Computed values

When the etch step (*N)(*O)2Si(NH2) + HF(g) + NH3(g) → (*N)(*O)SiF(NH2) + *OH + NH3(g) (HF breaking the Si-O back bond, with NH3 as the proton's relay) on a-Si2N2O with coverages of 1.7 nm⁻² for NH2, 3.4 nm⁻² for OH and 3.4 nm⁻² for NH (cleavage of the 1.63 Å bond of the Si initially coordinated by O at 1.63 and 1.64 Å and N at 1.71 and 1.72 Å, cell area 1.18 nm²) is calculated with HSE06-D3(BJ)//r²SCAN+rVV10 (remark: r2SCAN+rVV10 missed its lab check on barriers; a higher saddle may lie on the way; a proton is already shared or passed in the adsorbed state; its edge-sharing tetrahedra may be unusually reactive; one patch of a glass that a learned potential made; one site of one small amorphous model; other bonds change too; the saddle covers only a later part of the step; the surface is metastable, as it has a lower form), the intrinsic activation barrier (referenced to the adsorbed reactants) is 1.16 eV.
When the reaction Si-C + CH3OH → Si-OCH3 + H-C of one molecule with one Si-C bond in Si32C16O48H32 model of organosilicate glass (SiCOH) in which one bridge in four is CH2 (via the lowest-energy TS located among the bonds studied) is calculated with rev-vdW-DF2 on r²SCAN+rVV10 geometries (remark: barely checked against measurements; the glass is a bond-switching model; probably about 0.2 eV too low, to judge by coupled cluster on molecules), the transition-state energy above the molecule's lowest state beside the bond is 1.68 eV.
We ran r²SCAN+rVV10 on the reaction O-H* + SiH(NMe2)3 → O-SiH(NMe2)2* + HNMe2 (first ligand exchange) on hydroxylated monoclinic HfO2(-111), with 2.3 terminal OH and 2.3 bridging OH per nm² (1.31 nm² supercell) (remark: this method missed its lab check on barriers; a higher saddle may lie on the way) and found that its transition-state energy above the adsorbed reactants is 0.44 eV and its saddle-point energy relative to the reactant asymptote is -0.87 eV.
We ran HSE06-D3(BJ)//r²SCAN+rVV10 on the reaction SiH3CH3(g) + H* → SiH2CH3* + H2(g) (exchange with a surface group; the two bonds swap partners) at a surface Si atom on H-passivated Si(111) (1.15 nm² surface cell) (remark: not checked against measurements) and found that its transition-state energy relative to the adsorbed state is 2.37 eV, its ΔETS with reactants at infinite separation as reference is 2.12 eV, its reverse barrier height with respect to the products in their adsorbed state is 2.51 eV and its overall barrier height, largest energy difference between any state and a later, higher one, counting desorption is 2.37 eV.
We ran rev-vdW-DF2//r²SCAN+rVV10 on the etch step *OH + *OH → *O + H2O(g) (H2O forming from OH and a neighbouring OH; once the site has reacted with 2 HBr) on (110)-oriented RuO2 with a clean surface (1.18 nm² surface cell) (remark: not checked against measurements; its electronic state is in doubt; r2SCAN+rVV10's magnetism here may be an artefact; the initial surface may have a lower form) and found that its activation energy Ea is 2.04 eV and its energy barrier of the back reaction from the adsorbed products is 1.13 eV.
We ran rev-vdW-DF2//r²SCAN+rVV10 on the reaction In (adatom) + Si (top layer) → In (top layer) + Si (adatom) (an adatom's exchange into the top layer) on biaxially strained (−3.0%) clean Si(001)-(2×1) (2.22 nm² surface cell) (remark: not checked against measurements) and found that its energy barrier from a local minimum to a saddle point, largest along the path is 1.52 eV and its reverse activation barrier, largest minimum-to-saddle rise is 0.45 eV.
When the reaction Al-O-H* + AlMe3 → Al-O-AlMe2* + CH4 (next cycle's ligand exchange; following O-H* + AlMe3 → O-AlMe2* + CH4 and then O-AlMe2* + H2O → O-AlMe(OH)* + CH4 and then O-AlMe(OH)* + H2O → O-Al(OH)2* + CH4; the grafted Al is bonded to one O and one OH of the surface) on low-cristobalite SiO2(101) carrying 4.9 single (Q³) SiOH groups per 100 Å² (1.63 nm² supercell) is calculated with r²SCAN+rVV10 (remark: this method missed its lab check on barriers; a barrierless path may exist; the reference surface relaxed to a lower form; the starting fragment isn't quite the equation's), the transition-state energy above the adsorbed reactants is 0.39 eV, the saddle-point energy relative to the reactant asymptote is -1.24 eV and the back-reaction barrier from the surface-bound products is 0.54 eV.
When the etch step *Y + *OH + HCl(g) → *Y-Cl + H2O(g) (HCl turning OH into H2O; once the site has reacted with 1 HCl) on clean bixbyite Y2O3(111) surface (1.94 nm² surface cell) is calculated with HSE06-D3(BJ)//r²SCAN+rVV10 (remark: not checked against measurements), the intrinsic activation barrier (referenced to the adsorbed reactants) is 0.47 eV, the saddle-point energy relative to the separated-reactant asymptote is 0.08 eV, the energy barrier for the back reaction from the adsorbed product complex is 1.21 eV and the overall activation barrier including desorption (largest uphill energy difference from any state to a later one) is 0.60 eV.
We ran HSE06-D3(BJ)//r²SCAN+rVV10 on the reaction O-H* + WF6 → O-WF5* + HF (first ligand exchange) on β-Si3N4(0001) terminated with 6.0 OH and 6.0 NH groups per nm² (1.50 nm² supercell) (remark: r2SCAN+rVV10 missed its lab check on barriers; a lower path may exist; other bonds change too) and found that its transition-state energy above the adsorbed reactants is 1.16 eV and its largest energy rise from any state to any later state along the reaction coordinate, including product desorption is 1.16 eV.
We ran RPBE//r²SCAN+rVV10 on the reaction BCl* → B* + Cl* (decomposition of an adsorbed fragment; the group's Cl moves to a surface Si atom that is two bonds from its site) bridging the two atoms of one dimer (Si and Si) on otherwise clean pseudomorphic Si0.5Ge0.5(001)-2×1 on Si (−2.0% in-plane strain) (2.36 nm² surface cell) (remark: r2SCAN+rVV10 missed its lab check on barriers; may be too high, as neighbouring dimers tilt alike at a saddle; one random arrangement of the alloy) and found that its reaction barrier is 1.09 eV and its reverse activation energy is 0.61 eV.
We ran HSE06-D3(BJ)//r²SCAN+rVV10 on the reaction O-H* + Si2Cl6 → O-Si(SiCl3)Cl2* + HCl (first ligand exchange; SiCl3 = trichlorosilyl) on hydroxyl-terminated hexagonal La2O3(0001) with a surface OH density of 10.0 nm⁻² (1.20 nm² surface cell) (remark: r2SCAN+rVV10 missed its lab check on barriers; a higher saddle may lie on the way; a lower path may exist; the products lie above the transition state; the saddle covers only part of the step; the saddle may be that of another motion) and found that its energy barrier from a local minimum to a saddle point, largest along the path is 0.08 eV and its ΔETS with reactants at infinite separation as reference is -2.97 eV.
We ran PBE0-D3(BJ) on r²SCAN+rVV10 geometries on the reaction Si-O + NH3 → Si-NH2 + H-O of one molecule with one Si-O bond in amorphous ZrSiO4 network (via the lowest-energy TS located among the bonds studied) (remark: barely checked against measurements; a learned potential made the glass; probably about 0.2 eV too low, to judge by coupled cluster on molecules; the search is unsure in glasses with a metal; a higher saddle may lie on the way; includes the molecule's move from another atom, where it may react more easily) and found that its transition-state energy above the molecule's lowest state beside the bond is 1.09 eV.